- 180° (110) wall between ferroelectric domains of Pca21 orthorhombic HfO₂, a twin that exchanges a and b, by the operation (b,-a,-c): r2SCAN meta-GGA (remark: not checked against measurements; the cell's two walls differ) DW energy 539.4 mJ/m², domain-wall migration barrier for a one-step shift of the whole wall, with O staying in its cation tetrahedron 130.3 mJ/m²
- 180° (110) wall between ferroelectric domains of Pca21 orthorhombic ZrO₂, with the tetragonal pattern kept and the polar layers shifted by half a cell: DFT (PBEsol) (remark: not checked against measurements) DW energy 319.7 mJ/m², domain-wall migration barrier for a one-step shift of the whole wall, with O staying in its cation tetrahedron 14.0 mJ/m², ΔP across the wall (O staying in its cation tetrahedron) 108.8 μC cm⁻²